Calculated properties

SCAN gives neutral antisite antimony on the phosphorus sublattice (site 3 of 3) in rhombohedral Al2B2P3Sb (R3m) (32-atom cell, from the pure elements) (remark: doubtful: it includes the strain energy of another functional's geometry) a formation energy of 0.6 eV.

r²SCAN+D3(BJ)-ATM gives the neutral arsenic vacancy (site 1 of 2) in tetragonal In8N3As5 (I-4m2) (32-atom cell, from the pure elements) a formation energy of 1.5 eV.

r2SCAN meta-GGA predicts that a neutral Au-on-Cu antisite (next to 2 Ag, 3 Au, 2 Cu and 3 Sn) in AgAu3Cu2Sn2 (Pm) (32-atom cell, from the pure elements) has a formation energy of -0.2 eV.

HSE06 hybrid DFT gives a neutral Ti vacancy (14-fold site) in Ti6IrGe2 (P-62m) (27-atom cell, from the pure elements) (remark: doubtful: it includes the strain energy of another functional's geometry) a formation energy of 2.7 eV.

r²SCAN+rVV10 predicts that a neutral O vacancy (2-fold site) in NiBi2PtO6 (R3) (30-atom cell, from the pure elements) (remark: doubtful: it includes the strain energy of another functional's geometry) has a formation energy of 2.8 eV.

SevenNet-l3i5 (machine-learned potential) predicts that the neutral zinc vacancy (site 2 of 2) in monoclinic CaAu6Zn6 (C2/m) (26-atom cell, from the pure elements) has a formation energy of 0.6 eV.

DFT (PBEsol) predicts that a neutral V vacancy in TiAlV2C4 (P-1) (32-atom cell, from the pure elements) has a formation energy of 7.2 eV.

DFT (PBEsol) gives neutral antisite sulfur on the selenium sublattice (site 1 of 2) in orthorhombic ordered CdS0.25Se0.75 (Amm2) (32-atom cell, from the pure elements) a formation energy of -0.1 eV.

r2SCAN meta-GGA predicts that a neutral Cu vacancy in MgAuCu2 (P4/mmm) (32-atom cell, from the pure elements) has a formation energy of 0.5 eV.

HSE06 hybrid DFT predicts that neutral antisite nickel on the iron sublattice (site 2 of 6) in monoclinic Fe6CoPtNi4 (Cm) (36-atom cell, from the pure elements) (remark: doubtful: it includes the strain energy of another functional's geometry) has a formation energy of -0.4 eV.

DFT-LDA predicts that the neutral indium vacancy in hexagonal InAlS3 (P63/mmc) (30-atom cell, from the pure elements) (remark: doubtful: it includes the strain energy of another functional's geometry) has a formation energy of 5.0 eV.

r2SCAN meta-GGA gives the neutral aluminum vacancy (next to 1 N) in triclinic GaAl2N2As (P1) (24-atom cell, from the pure elements) a formation energy of 2.3 eV.

r2SCAN meta-GGA predicts that neutral antisite niobium on the molybdenum sublattice in triclinic Nb2MoSe6 (P-1) (36-atom cell, from the pure elements) (remark: doubtful: it includes the strain energy of another functional's geometry) has a formation energy of -1.0 eV.

DFT (PBEsol) gives the neutral tellurium vacancy in a sheet of ordered NiTe0.5Se1.5 (36-atom cell, from the pure elements) a formation energy of 0.3 eV.

BEEF-vdW predicts that neutral antisite cobalt on the iron sublattice in tetragonal FeCo2Pt (P4/mmm) (32-atom cell, from the pure elements) (remark: doubtful: it includes the strain energy of another functional's geometry) has a formation energy of 0.2 eV.

r2SCAN meta-GGA predicts that a neutral Ba vacancy (9-fold site) in Ba8Bi5Se (I-4) (28-atom cell, from the pure elements) has a formation energy of 3.6 eV.

r²SCAN+rVV10 gives the neutral tellurium vacancy (next to 3 Pb) in a sheet of PbZnTe2 (36-atom cell, from the pure elements) (remark: doubtful: it includes the strain energy of another functional's geometry) a formation energy of 1.9 eV.

DFT (PBEsol) predicts that neutral antisite titanium on the tin sublattice in cubic Ti2NbSn (Fm-3m) (32-atom cell, from the pure elements) has a formation energy of 1.5 eV.

DFT-LDA predicts that the neutral tellurium vacancy (next to 1 Cd and 3 Zn) in tetragonal ordered Cd0.2Zn0.8Te (I-4) (30-atom cell, from the pure elements) (remark: doubtful: it includes the strain energy of another functional's geometry) has a formation energy of 3.2 eV.

BEEF-vdW gives a neutral Sb vacancy (next to 2 Fe and 8 Zr) in Zr10FeSb5 (C2) (32-atom cell, from the pure elements) (remark: doubtful: it includes the strain energy of another functional's geometry) a formation energy of 3.8 eV.

r²SCAN+rVV10 predicts that the neutral oxygen vacancy (4-fold site) in monoclinic KTcO3 (P21/m) (30-atom cell, from the pure elements) has a formation energy of 3.2 eV.

HSE06 hybrid DFT predicts that a neutral native bismuth interstitial in trigonal Ba3Rh2BiO9 (P-3m1) (30-atom cell, from the pure elements) (remark: doubtful: it includes the strain energy of another functional's geometry) has a formation energy of 2.4 eV.

PET-MAD-S 1.6 (machine-learned potential) predicts that a neutral Ni vacancy (site 1 of 2) in D022 MoNi3 (I4/mmm) (36-atom cell, Mo-rich) has a formation energy of 1.6 eV.

r2SCAN meta-GGA gives a neutral Ti vacancy in cubic Rb2TiF6 (Fm-3m) (36-atom cell, from the pure elements) a formation energy of 20.6 eV.

r²SCAN+rVV10 predicts that the neutral sulfur vacancy (site 1 of 7) in monoclinic CdZn7S7Se (Pm) (32-atom cell, from the pure elements) has a formation energy of 4.3 eV.

SevenNet-l3i5 (machine-learned potential) predicts that neutral antisite indium on the phosphorus sublattice (site 1 of 2) in monoclinic In3AlP3As (Cm) (32-atom cell, from the pure elements) has a formation energy of 2.0 eV.

r²SCAN+SOC predicts that neutral antisite lanthanum on the zinc sublattice in triclinic LaZnGa3 (P-1) (30-atom cell, from the pure elements) (remark: doubtful: it includes the strain energy of another functional's geometry) has a formation energy of 0.2 eV.

DFT (PBEsol) gives the neutral nitrogen vacancy (site 4 of 8) in monoclinic In6GaAlN8 (Cm) (32-atom cell, from the pure elements) a formation energy of 2.1 eV.

HSE06 hybrid DFT gives a neutral Sb vacancy (site 2 of 3) in Ga2Al6As5Sb3 (Cm) (48-atom cell, from the pure elements) (remark: doubtful: it includes the strain energy of another functional's geometry) a formation energy of 3.2 eV.

r²SCAN+rVV10 gives the neutral yttrium vacancy in monoclinic K2YSbTe4 (P2/m) (32-atom cell, from the pure elements) a formation energy of 7.5 eV.

DFT (PBEsol) predicts that the neutral nitrogen vacancy (next to 4 In) in orthorhombic ordered In0.75Al0.25N (Pmm2) (32-atom cell, from the pure elements) has a formation energy of 1.4 eV.

HSE06 hybrid DFT gives the neutral sulfur vacancy in tetragonal Li2MgGeS4 (I-4) (32-atom cell, from the pure elements) a formation energy of 2.5 eV.